Calculated properties

the gas-phase dissociative ionization e⁻ + MoF5(hmds) → MoF4(hmds)⁺ + F + 2 e⁻ (hmds: bis(trimethylsilyl)amido) was studied in B2GP-PLYP-D3(BJ)//ωB97X-D3(BJ) (remark: not checked against measurements), where its thermochemical threshold energy at 0 K equals 10.76 eV.
Within RPBE at r2SCAN's lattice, substitutional yttrium on the aluminum site next to a native nitrogen interstitial (Y_Al–N_i) in aluminum nitride AlN (charge 0, Cs symmetry, local vibrational mode: the only one, mainly a stretch of N-N) is found to have a harmonic wavenumber of 1305 cm-1.
a shorted capacitor of wurtzite Al0.86B0.14N (0001) between Si-ended NiSi2(111) electrodes (8 cation planes thick, ordered alloy with zigzag chains of the rarer cation, fluorite-type NiSi2 strained to fit the film, abrupt single-domain model, planes counted from the interface that the polarization points away from) was studied in r2SCAN+rVV10 (remark: not checked against measurements; the electrode is strained by up to 5.8%; an electrode reconstructed), where its density of states at the Fermi level in cation plane 1 equals 0.0057 per eV per cation, its density of states at the Fermi level in cation plane 2 equals 0.00096 per eV per cation, its density of states at the Fermi level in cation plane 3 equals 9e-05 per eV per cation, its density of states at the Fermi level in cation plane 4 equals 1.5e-05 per eV per cation, its density of states at the Fermi level in cation plane 5 equals 5.2e-05 per eV per cation and its density of states at the Fermi level in cation plane 6 equals 0.00046 per eV per cation.
Within DFT (LDA), 2D Pb2SeTe (SnS prototype), top Pb+Se, bottom Pb+Te (with the ferroelectric distortion removed, ferroelectric-phase lattice kept) (remark: not checked against measurements; it has no polar well) is found to have an energy relative to the polar form of 0.02 meV per 4-atom cell.
non-centrosymmetric orthorhombic Pca21 ZrO2 with S on 6.25% of the anion positions (shift-across path via Pbcm (O crosses the cation planes), homogeneous reversal, Zr32O60S4 cell, zero stress) was studied in r2SCAN+rVV10, where its mean travel of the anions relative to the cations equals 0.544 Å and its effective charge of an anion over its travel equals -2.06 e.
the wet-etch step in which aqueous F⁻ breaks the Al-N bond of the AlN cluster model Al(OH)F(H2O)-NHAl(OH)2(H2O) (3 extra explicit H2O, [etchant] = 1 M, incoming ligand coordinates to the metal first) was studied in PBE0-D3(BJ)/SMD//B3LYP-D4 (remark: this method missed its lab check; includes the metal's uptake of water; the metal may hold too few waters; forms with a further bridge, which can be much lower, were left out), where its Gibbs energy of the reactant complex relative to the separated reactants (25 °C) equals -9.2 kJ/mol, its Gibbs energy of the first transition state relative to the separated reactants (Al-F forms and H transfer, 25 °C) equals 7.1 kJ/mol, its Gibbs energy of the intermediate relative to the separated reactants (with the bond whole and a new group other than water on the metal, 25 °C) equals -24.4 kJ/mol, its Gibbs energy of the second transition state relative to the separated reactants (Al-N breaks, 25 °C) equals 16.9 kJ/mol and its Gibbs energy of the product complex relative to the separated reactants (25 °C) equals -69.8 kJ/mol.
the elementary step c-(CH2CHCHCHCHCH)* → C6H6* + H* over Rh(100) was studied in harmonic transition-state theory on RPBE//rev-vdW-DF2 (remark: the saddle is mainly another motion than the bond's breaking), where its log10 of the forward rate constant in s⁻¹ (200 °C) equals 10.0, its log10 of the forward rate constant in s⁻¹ (300 °C) equals 10.4, its log10 of the forward rate constant in s⁻¹ (400 °C) equals 10.7 and its log10 of the backward rate constant in s⁻¹ (300 °C, per site at unit coverages) equals 2.7.
Si on Y's site next to a vacancy of Y in cubic Y2O3 (Ia-3) (charge -1, spin 1/2, on the Y site with 6 O at a mean 2.28 Å and the Y site with 6 O at a mean 2.28 Å, about C1 symmetry, nucleus: Y with 6 O at 2.19 to 2.53 Å, 2.19 Å from the atom with the most spin) was studied in DD-PBE0 on HSE06 geometries (remark: this charge is never the stable one), where its net spin on the atom (in its Voronoi cell) equals -0.012 electrons.
The reaction Si-H* + P(NMe2)3 → Si-P(NMe2)2* + HNMe2 (ligand exchange on a hydrogen-ended surface) on Si(100)-(2×1), with one H on each dimer atom (1.18 nm² cell) was studied in HSE06-D3(BJ)//r2SCAN+rVV10 (remark: not checked against measurements), where its activation barrier (from the adsorbed state) equals 1.18 eV, its transition-state energy (relative to the separated reactants) equals 0.58 eV and its overall barrier (largest rise from any state to a later one, desorption included) equals 1.18 eV.
A Si atom (bonded to 3 H and Si; 1.5 Å above the adsorbate-free surface's top heavy atom) of intact adsorbed Si2H6 on surface-fluorinated (-111)-oriented monoclinic HfO2 (fluorine areal density 18.3 nm⁻²) (adsorbed at an areal density of 0.76/nm²) was studied in HSE06 ΔSCF on r2SCAN+rVV10 geometries (remark: not checked against measurements; the surface is metastable, as it has a lower form), where its core-level Si 2p3/2 binding-energy shift (relative to Si bonded to 3 H and Si in gaseous Si2H6) equals 0.10 eV.
SiH2I on CH3-covered C54 TiSi2(111) (Si-terminated, initially 10.3 CH3/nm²) (periodic surface cell of 1.36 square nanometres) was studied in rev-vdW-DF2 (remark: the surface itself rearranges; the layer has a lower arrangement that the search missed; may include a further rebuilding of the surface), where its net Bader charge on the adsorbate equals -0.26 e and its highest harmonic wavenumber of the adsorbate equals 2135 cm-1.
SiH4* dissociation into SiH3* and H* on the Si-terminated (112) surface of tetragonal MoSi2 with 9.7 preadsorbed F atoms per nm² (periodic surface cell of 1.24 square nanometres) was studied in harmonic transition-state theory on optB88-vdW//rev-vdW-DF2 (remark: the same calculation in rev-vdW-DF2 missed its lab check on clean surfaces' barriers; the surface itself rearranges; the barrier may be too high, as the path starts above the reactants' lowest state; the layer rearranges into a higher form than its reference, and a lower one may exist; may include a further rebuilding of the surface), where its log10 of the forward rate constant in s⁻¹ (200 °C) equals 0.8, its log10 of the forward rate constant in s⁻¹ (300 °C) equals 2.8, its log10 of the forward rate constant in s⁻¹ (400 °C) equals 4.1 and its log10 of the backward rate constant in s⁻¹ (300 °C, per site at unit coverages) equals 6.2.
Within LAK ΔSCF on r2SCAN geometries, an O atom (neighbours Ga at 1.88 Å (which has 5 O), Ga at 1.89 Å (4 O), Zn at 1.95 Å (5 O), Zn at 2.47 Å (5 O)) in amorphous oxide of Ga and Zn in the atomic ratio 1:1 (undefected host, quenched structure no. 7) (remark: not checked against measurements; a learned potential made the glass) is found to have a core-level O 1s binding-energy shift (relative to its element's mean in the defect-free film) of -0.41 eV.
Within r2SCAN on HSE06 geometries, substitutional gallium on the hafnium site next to substitutional lanthanum on the hafnium site (GaHf–LaHf) in ordered Hf0.5Zr0.5O2 (Pc, #7) (polar orthorhombic phase, Hf and Zr in alternate (001) planes, charge -1, spin 1/2, about C1 symmetry, nucleus: O with 1 Ga at 1.93 Å, 1 O at 2.09 Å, 1 Zr at 2.13 Å and 1 La at 2.44 Å, 2.09 Å from the atom with the most spin) (remark: this charge is never the stable one) is found to have a net spin on the atom (in its Voronoi cell) of 0.426 electrons.
Within transition-state theory on r2SCAN+rVV10, the reaction Si-O + HCl → Si-Cl + H-O of one molecule with one Si-O bond in amorphous SiO_x network with stoichiometry x = 1.5 (represented by Si44O66) (for a single 1.66 Å bond selected for its low transition-state energy, attacked Si coordinated by 2 O and 2 Si, leaving O by 2 Si, Si–O–Si angle 145°) (remark: not checked against measurements; the glass is a bond-switching model; rough, as the saddle's unstable mode wasn't resolved; no tunnelling or back reaction) is found to have a log10 of the prefactor in s⁻¹ (including the zero-point term, 900 °C) of 12.0.
The reaction Si-O + H2 → Si-H + H-O of one molecule with one Si-O bond in amorphous SiO2 of low density (at one 1.62 Å bond picked as typical, with the attacked Si bonded to 4 O, and the leaving O to 2 Si at an angle of 129° to the bond, with the molecule beside it, before it reacts) was studied in r2SCAN+rVV10 (remark: the glass is a bond-switching model), where its Bader charge of the attacked Si equals 3.26 e, its Bader charge of the leaving O equals -1.62 e, its Bader charge of the molecule's attacking H equals 0.01 e and its Bader charge of the transferred H equals -0.01 e.
Within r2SCAN on r2SCAN+rVV10 geometries, a C atom (bonded to 3 H and C; one of 3 alike) of intact adsorbed dicobalt hexacarbonyl tert-butylacetylene on (2×2)-O_fcc/Ir(111) at θ_O = 0.25 (adsorbed at an areal density of 0.98/nm²) (remark: at best metastable, as a reacted form is lower) is found to have a Bader charge of C (ground state) of -0.02 e, an adsorbate's gain of Bader electrons with the core hole (which overstates the charge transfer) of 0.60 and a range of the initial-state C 1s shifts over the like atoms (highest less lowest) of 0.26 eV.
Within r2SCAN+rVV10, a rearranged form of fluorinated rutile TiO2(110), with terminal F and bridging F, after replacing 3.5 O per nm² by 2 F each (1.15 nm² cell) (remark: a rebuilt layer, which a real surface needn't reach; sensitive to the slab's thickness) is found to have a number of broken back bonds in the cell of 15.
Within binary-encounter-Bethe (BEB) theory on G0W0 levels//ωB97X-D3(BJ), gaseous WF5(SMe) (name: pentafluoro(methanethiolato)tungsten) (remark: not checked against measurements) is found to have a total electron-impact ionization cross section at 12 eV of 0.220 Å², a total electron-impact ionization cross section at 15 eV of 0.942 Å², a total electron-impact ionization cross section at 20 eV of 3.68 Å², a total electron-impact ionization cross section at 30 eV of 8.80 Å², a total electron-impact ionization cross section at 50 eV of 13.8 Å² and a total electron-impact ionization cross section at 70 eV of 15.6 Å².
zinc blende ZnO with Li on 16.7% of the cation sites and Al on 16.7% of the cation sites (stress-free, one quasi-random Zn32Li8Al8O48 cell) was studied in DFT-r2SCAN (remark: not checked against measurements), where its lattice constant a equals 4.480 Å.
the first intermediate in the aqueous cleavage of the Sc-O bond of Sc(OH)2(H2O)-OSi(OH)3 (a cluster model of a silicate of Sc) by H2O2 (keeping its O-O bond) (3 further explicit waters, etchant at 1 mol/L, a path on which the metal first binds the new group; at this point: with the bond whole and a new group other than water on the metal) was studied in B3LYP-D4/C-PCM, where its Sc-O distance (bond to the leaving group) equals 2.039 Å.
An O atom (bonded to 4 In; 3.85 Å from the defect) at interstitial H (charge +1; as a hydroxyl; nearest metals Ga at 2.4 Å, In at 2.6 Å, Ga at 2.7 Å, Ga at 3.1 Å and Ga at 3.2 Å) in amorphous In-Ga-Zn oxide (In:Ga:Zn = 3:2:1) was studied in DFT-r2SCAN (remark: not checked against measurements; a learned potential made the glass; includes a lasting rearrangement of the glass; without the cell's charged background, about 0.2 eV higher per unit of positive charge; with the core hole its sign may differ), where its initial-state O 1s binding-energy shift (relative to its element's mean in the defect-free film) equals 0.17 eV and its initial-state O 1s binding-energy shift (relative to the same atom without the defect) equals 0.09 eV.
Bi solute atom in the [001]-tilt Σ5 (310) symmetric grain boundary of bcc Mo (replacing the most tightly squeezed molybdenum atom, one solute atom for every 0.78 nm²) was studied in DFT-r2SCAN (remark: this method missed its lab check), where its segregation energy from a substitutional site in bulk Mo (negative if bound) equals -0.03 eV.
fluorine interstitial in low-density a-InGaZnO4 with a density of 5.53 g cm⁻³ (site mean) was studied in HSE06 (relaxed in HSE06) (remark: a learned potential made the glass; not checked against measurements; a lower hop is often missed; one hop doesn't show how mobile it is), where its lowest single-hop barrier (charge -1, F moves to another place) equals 1.15 eV.
Within DFT-r2SCAN, carbon hopping between interstitial positions in hexagonal zirconium boride ZrB2 (P6/mmm, #191) (on the way C takes a site of B and pushes that atom out, at the highest saddle for diffusion within the (001) plane, C next to 2 B, host B displaced off the lattice sites) is found to have a Bader charge of C of -2.49 e and a Bader volume of C of 11.2 Å³.
Within r2SCAN ΔSCF on r2SCAN+rVV10 geometries, a surface Ti atom (bonded to 5 N, and to N of the adsorbate; level with the adsorbate-free surface's top heavy atom; one of 3 alike) beside the adsorbed product of the step Ta(NtBu)(NEt2)3 → Ta(NtBu)(NEt2)2* + NEt2* on TiN(100) (clean surface) (adsorbed at an areal density of 0.86/nm²) (remark: its lab check passed, but had no case like this; its calibration, in a metal, may not carry over; the product may have lower forms) is found to have a core-level Ti 2p3/2 binding energy (from the Fermi level, calibrated to one measured line) of 454.90 eV.
The etch step (*Ge)Ge(OH)3 + HF(g) → *GeH + GeF(OH)3(g) (HF breaking the last Ge-Ge back bond) on Ge(111) with a monolayer of H (one on each outermost Ge atom) (lateral cell size: 1.25 nm²) was studied in r2SCAN+rVV10 (remark: this method missed its lab check on barriers), where its activation barrier (from the adsorbed state) equals 1.93 eV, its transition-state energy (relative to the separated reactants) equals 1.29 eV and its reverse barrier (from the adsorbed products) equals 1.46 eV.
the reaction Pt(CH3)(cod)* → Pt(cod)* + CH3* on Pt(111) (cod: 1,5-cyclooctadiene) was studied in RPBE//rev-vdW-DF2, where its activation barrier from the adsorbed reactant equals 0.34 eV.
Within DFT-r2SCAN, a Ga atom (bonded to 4 O at 1.82 to 1.88 Å) (the higher in coupling of 2 such) in amorphous Ga-Zn oxide (Ga:Zn = 5:1) (defect-free, quenched sample 3) (remark: such values missed their lab check; a learned potential made the glass) is found to have a quadrupole coupling C_Q of ⁷¹Ga of 16.8 MHz and a field-gradient asymmetry η of 0.69.
Within DFT-PBEsol, (Sr, Ta):Hf0.5Zr0.5O2, antipolar orthorhombic Pbca, Sr/(all cations) = 3.12%, Ta/(all cations) = 6.25% (σ = 0, single SQS configuration, Zr15Hf14Ta2SrO64) (remark: not checked against measurements) is found to have a shortest edge of the pseudocubic cell of 5.014 Å, a middle edge of the pseudocubic cell of 5.068 Å and a longest edge of the pseudocubic cell of 5.239 Å.
An O atom (bonded to 1 In and 3 Zn; 3.59 Å from the defect) at an O vacancy with one H 3.7 Å away (charge +1; as H on metal; the missing O was bonded to 3 In and 1 Zn; the metals nearest to the vacant site are Zn at 1.6 Å, In at 2.1 Å, In at 2.6 Å, Zn at 3.0 Å and In at 3.0 Å) in amorphous In-Ga-Zn oxide (In:Ga:Zn = 5:1:3) was studied in HSE06 on r2SCAN geometries (remark: such values missed their lab check; a learned potential made the glass), where its quadrupole coupling C_Q of ¹⁷O equals 3.01 MHz.
an SnS-type monolayer of SnSe (at -4% biaxial strain, in a form that is relaxed from a start with the two planes slid opposite ways, and the metals close together between the chalcogens, on the polar form's lattice) was studied in DFT-r2SCAN (remark: not checked against measurements), where its energy relative to the polar form equals 207.29 meV per 4-atom cell.